First-principles data

Formula & Symmetry & Case & Functional & Bandgap of the input band structure (HSE06 with SOC) [eV] \\
\hline
MgHgCd2S4 & I-42m & - & r2SCAN's bands fitted to HSE06's (with spin-orbit coupling) & 2.21 \\
GaAsSe4 & I-4 & temperature: 900, bands: hse06, carriers: electrons, doping: 19 & r2SCAN's bands fitted to HSE06's (with spin-orbit coupling) & 1.41 \\
α′-Ga$_2$S$_3$ & Cc & temperature: 300, bands: hse06, carriers: electrons, doping: 19 & r2SCAN's bands fitted to HSE06's (with spin-orbit coupling) & 2.95 \\
Zn$_8$Bi$_3$Sb$_{13}$ & P1 & temperature: 600, bands: hse06, carriers: electrons, doping: 19 & r2SCAN's bands fitted to HSE06's (with spin-orbit coupling) & 1.00 \\
RbTlIn$_2$Se$_4$ & P4/nbm & temperature: 600, bands: hse06, carriers: electrons, doping: 19 & r2SCAN's bands fitted to HSE06's (with spin-orbit coupling) & 2.07 \\
Ag$_2$HgSiTe$_4$ & I$\bar{4}$ & temperature: 300, bands: hse06, carriers: electrons, doping: 19 & r2SCAN's bands fitted to HSE06's (with spin-orbit coupling) & 0.88 \\
As$_2$Se$_3$ & C2/m & - & r2SCAN's bands fitted to HSE06's (with spin-orbit coupling) & 1.03 \\
ordered Hg$_{0.75}$Zn$_{0.25}$S & I$\bar{4}$2m & temperature: 600, bands: hse06, carriers: electrons, doping: 19 & r2SCAN's bands fitted to HSE06's (with spin-orbit coupling) & 1.03 \\
Na2AuSb & Cmcm & temperature: 600, bands: hse06, carriers: electrons, doping: 19 & r2SCAN's bands fitted to HSE06's (with spin-orbit coupling) & 0.53 \\
Te7S2 & C2 & temperature: 300, bands: hse06, carriers: holes, doping: 19 & r2SCAN's bands fitted to HSE06's (with spin-orbit coupling) & 0.83 \\
Y$_3$AgCuAuTe$_6$ & P3 & temperature: 900, bands: hse06, carriers: holes, doping: 19 & r2SCAN's bands fitted to HSE06's (with spin-orbit coupling) & 1.22 \\
MgTe$_9$ & C2 & temperature: 600, bands: hse06, carriers: holes, doping: 19 & r2SCAN's bands fitted to HSE06's (with spin-orbit coupling) & 0.83 \\
ordered SiTe$_{0.5}$S$_{0.5}$ & P1 & temperature: 900, bands: hse06, carriers: holes, doping: 19 & r2SCAN's bands fitted to HSE06's (with spin-orbit coupling) & 1.04 \\
chalcopyrite CuBSe$_2$ & - & temperature: 900, bands: hse06, carriers: electrons, doping: 19 & r2SCAN's bands fitted to HSE06's (with spin-orbit coupling) & 2.35 \\
CdZnSb2 & P21/c & temperature: 600, bands: hse06, carriers: electrons, doping: 19 & r2SCAN's bands fitted to HSE06's (with spin-orbit coupling) & 0.47 \\
KLaSn3Te5 & R3m & temperature: 600, bands: hse06, carriers: electrons, doping: 19 & r2SCAN's bands fitted to HSE06's (with spin-orbit coupling) & 0.53 \\
CuAuAs$_2$Te$_2$ & Cc & temperature: 600, bands: hse06, carriers: electrons, doping: 19 & r2SCAN's bands fitted to HSE06's (with spin-orbit coupling) & 0.67 \\
In$_4$S$_3$ & Cmc2$_1$ & temperature: 600, bands: hse06, carriers: holes, doping: 19 & r2SCAN's bands fitted to HSE06's (with spin-orbit coupling) & 0.99 \\
ordered Mg$_{0.5}$Hg$_{0.5}$SnP$_2$ & I$\bar{4}$ & - & r2SCAN's bands fitted to HSE06's (with spin-orbit coupling) & 1.33 \\
InO & I4/mmm & temperature: 900, bands: hse06, carriers: electrons, doping: 19 & r2SCAN's bands fitted to HSE06's (with spin-orbit coupling) & 1.64 \\
AgAuGaAlTe$_4$ & I$\bar{4}$ & temperature: 600, bands: hse06, carriers: holes, doping: 19 & r2SCAN's bands fitted to HSE06's (with spin-orbit coupling) & 0.91 \\
CaSb2Te4 & R-3m & temperature: 600, bands: hse06, carriers: holes, doping: 19 & r2SCAN's bands fitted to HSE06's (with spin-orbit coupling) & 0.53 \\
ScInSe$_2$ & R$\bar{3}$m & temperature: 600, bands: hse06, carriers: electrons, doping: 19 & r2SCAN's bands fitted to HSE06's (with spin-orbit coupling) & 0.44 \\
InGe$_2$SbTe$_6$ & R3 & temperature: 600, bands: hse06, carriers: holes, doping: 19 & r2SCAN's bands fitted to HSE06's (with spin-orbit coupling) & 0.93 \\
KAg$_3$Sn$_4$Ge$_3$Si$_3$As$_{12}$ & R3 & temperature: 300, bands: hse06, carriers: holes, doping: 19 & r2SCAN's bands fitted to HSE06's (with spin-orbit coupling) & 0.50 \\
InGaO$_3$ & R$\bar{3}$ & temperature: 300, bands: hse06, carriers: electrons, doping: 19 & r2SCAN's bands fitted to HSE06's (with spin-orbit coupling) & 3.42 \\
ZnSb$_2$ & P4$_1$2$_1$2 & temperature: 600, bands: hse06, carriers: electrons, doping: 19 & r2SCAN's bands fitted to HSE06's (with spin-orbit coupling) & 1.21 \\
Li$_5$SrMgBi$_2$Sb & R3m & - & r2SCAN's bands fitted to HSE06's (with spin-orbit coupling) & 0.32 \\
CsYTe$_2$ & R$\bar{3}$m & temperature: 900, bands: hse06, carriers: holes, doping: 19 & r2SCAN's bands fitted to HSE06's (with spin-orbit coupling) & 1.72 \\
CsCuO & Cmcm & temperature: 900, bands: hse06, carriers: electrons, doping: 19 & r2SCAN's bands fitted to HSE06's (with spin-orbit coupling) & 2.25 \\
SnWO4 & Pnna & - & r2SCAN's bands fitted to HSE06's (with spin-orbit coupling) & 2.05 \\
ZrSnTe$_3$ & Fddd & temperature: 600, bands: hse06, carriers: holes, doping: 19 & r2SCAN's bands fitted to HSE06's (with spin-orbit coupling) & 0.93 \\